| compound | symmetry | case | functional | remark | result |
|---|---|---|---|---|---|
| product-side complex on the gas-phase silylation pathway from Hf(CH3O)4 + SiH4 to Hf(CH3O)3(SiH3) + CH3OH | - | multiplicity = 1 | PW6B95-D3(BJ)//ωB97X-D3(BJ) | not checked against measurements | enthalpy relative to the separated reactants at 298 K 103.6 kJ/mol |
| MIM capacitor of t-phase (P42/nmc) Hf0.5Zr0.5O2 (100) with its Ti-terminated TiN(111) top and bottom electrodes shorted | - | 8 cation planes thick, ordered alloy, clamped to the polar phase's lattice, pseudocubic indices, fourfold axis in the plane along the polar phase's long axis, rock-salt TiN strained to fit the film, abrupt single-domain model, at the narrower of its two interfaces | r²SCAN+rVV10 | not checked against measurements | areal density of O(film)–Ti(electrode) contacts 22.7 per nm²; shortest contact distance between film O and electrode Ti atoms 2.08 Å; average O(film)–Ti(electrode) bond length 2.19 Å; areal density of Zr(film)–Ti(electrode) contacts 13.9 per nm²; shortest contact distance between film Zr and electrode Ti atoms 2.88 Å; average Zr(film)–Ti(electrode) bond length 3.37 Å |
| isolated system of one neutral sulfur atom and one neutral ruthenium atom | - | lowest-energy state found, classical scattering from the repulsive branch, as a function of c.m. collision energy | scalar-relativistic CCSD(T) | not checked against measurements; less sure, as one determinant describes the pair poorly | transport cross-section σtr at E = 300 eV 2.33 Å²; transport cross-section σtr at E = 1000 eV 1.20 Å²; transport cross-section σtr at E = 3000 eV 0.582 Å² |
| amorphous SiO2 with 4.1 OH per nm² | - | reaction [C6H4N3]* + HfCp(NMe2)3 → NMe2* + [C6H4N3]Hf(C5H5)(NMe2)2 (HfCp(NMe2)3 = (cyclopentadienyl)tris(dimethylamido)hafnium) at a full inhibitor layer of benzotriazole (bound by benzotriazole + OH* → C6H4N3* + H2O; 2.1 per nm²), less one molecule per cell,, 1.45 nm² cell | r²SCAN+rVV10 | an unconfirmed saddle; one patch of a glass that a learned potential made; the reference layer relaxed to a lower form; the slab has a lower form | smaller reactive Hf-N separation at the transition state 2.66 Å; larger reactive Hf-N separation at the transition state 3.16 Å; smaller reactive N-Si separation at the transition state 1.83 Å; larger reactive N-Si separation at the transition state 2.50 Å |
| layered hexagonal GaN alloyed with Zn and Nb (4.17% and 2.08% of the cation sublattice, respectively), flat layers imposed | - | σ = 0, single SQS configuration, Ga45Zn2NbN48 | LDA | the same calculation in HSE06 missed its lab check | computed bandgap energy (counting any defect levels) 1.63 eV |
| a-Ta2O5 (4.7 OH/nm²) | - | bis(ethylcyclopentadienyl)ruthenium adsorbed on a full inhibitor layer of aniline (bound by aniline + OH* → C6H6N* + H2O; 3.9 per nm²), less one molecule per cell,, 1.27 nm² periodic slab model | rev-vdW-DF2//r²SCAN+rVV10 | not checked against measurements; crowded by its periodic images; one patch of a glass that a learned potential made; the slab has a lower form | molecular adsorption energy, E(surface + molecule) − E(surface) − E(molecule) -0.66 eV |
| cation-substituted wurtzite AlN with 12.5 Mg and 12.5 Hf atoms per 100 cation sites and the dopants filling neighboring c-plane layers one at a time | - | unstrained Al36Mg6Hf6N48 supercell | GGA-PBEsol | not checked against measurements | a-axis lattice constant 3.184 Å; cell length c 5.130 Å |
| pristine (100) surface of TiN | - | reaction [C2H3O2]* + Mo(C6H6)2 → [C2H3O2]Mo(C6H6)* + C6H6 at a full inhibitor layer of acetic acid (bound by AcOH → C2H3O2* + ½ H2; 5.6 per nm²), 1.78 nm² periodic slab model | r²SCAN+rVV10 | not checked against measurements; a structure isn't fully relaxed; from a constrained structure, not a true saddle | transition-state energy relative to the separated reactants 3.13 eV |
| Ti substituting for Al at the metastable form of the coincidence interface of RuAl(110) with O-terminated α-quartz SiO2(0001) | - | one solute atom per 1.26 nm², matched at 10:6 surface cells, rotated by 0°, SiO2 strained by 1.1% and -1% | r²SCAN | this method missed its lab check; an idealized interface, with no sites tried inside the SiO2; the partner has distorted; the clean interface may be only metastable; may not be fully relaxed; the host has moments that may be an artifact; the interface was relaxed in a higher electronic state; the conductor would break within itself first; the fracture surfaces are metastable; the bare oxygen-rich face may have a lower form | Rice-Wang change in cleavage work per impurity atom (negative when embrittling), impurity left on the RuAl side of the cleaved interface 0.06 eV; shift in the work of separation per unit interface area due to segregation, for cleavage leaving the solute on RuAl 0.01 J m⁻² |
| layered hexagonal (held flat) AlN with Sc on 25% of the cation sites | - | clamped to the wurtzite phase's (0001) plane at -3% biaxial strain, one quasi-random Al36Sc12N48 cell | r²SCAN+rVV10 | - | mean net Bader charge of Al 2.52 e; mean net Bader charge of Sc 1.84 e; mean net Bader charge of N -2.35 e |
| cyclo[CCH(O)CH2CHCHCH]_ad + O_ad → cyclo[CCH(O)CHCHCHCH]_ad + OH_ad on the (10-11) surface of Ru | - | - | rev-vdW-DF2 | a much lower path may exist | TS C···H distance (bond cleavage) 1.39 Å; TS H···O distance (bond formation) 1.19 Å; magnitude of the imaginary frequency at the transition state in the rigid-slab approximation 1169 cm⁻¹; Bader charge on the adsorbate in the transition state (net) -1.60 e; ZPE difference between transition state and initial state -0.15 eV |
| C | Fd-3m | vacancy of C, net spin 3 μB at charge -1 and 2 μB at charge -2 | HISS | such values missed their lab check | vertical PL energy, conduction band electron captured by the defect at q = -1 0.58 eV; vertical photoionisation energy for electron release from charge state -2 0.78 eV; vertical emission energy for radiative hole capture at charge state -2 5.24 eV; vertical optical transition energy for hole ionization at q = -1 5.44 eV |
| one Ni atom on free-standing pristine monolayer 1H-NbS2 | - | where it lands | rev-vdW-DF2 | - | electrons lost by Ni according to Bader charge analysis 0.26 e; local magnetic moment on the Ni atom from Hirshfeld partitioning 0.00 μ_B; total magnetization 0 μ_B; shortest Ni-S distance 2.11 Å; shortest Ni-Nb distance 2.74 Å |
| Si (silicon) | - | point defect O_Si, charge 0, atom: Si with 1 O at 1.69 Å and 3 Si at 2.34 to 2.47 Å, 1.7 Å from the defect | HSE06 ΔSCF on r²SCAN geometries | such values missed their lab check; one k-point can split like atoms by about 0.3 eV; the frozen core may make Si's shifts 10 to 20% too large | Si 2p core-level binding energy shift from the defect-free crystal 1.09 eV |
| O vacancy near the interface between amorphous HfO2 and monolayer WSe2, HfO2 on top | - | 2.0 Å into the amorphous HfO2 from interface 1, total charge +2, reaction: H in the O vacancy + H on a nearby anion → the vacancy + H2 | HISS | one path at one site in one model; an end point may not be fully relaxed; not checked against measurements | reverse energy barrier 0.31 eV |
| silicon-doped HfO2, monoclinic P21/c polymorph, 6.25% cation-site doping | - | polar-phase (001) in-plane lattice, ε∥ = +2%, this phase in its lowest-energy epitaxial orientation, single quasirandom Hf30Si2O64 supercell | GGA-PBEsol | not checked against measurements | computed bandgap energy (counting any defect levels) 4.10 eV |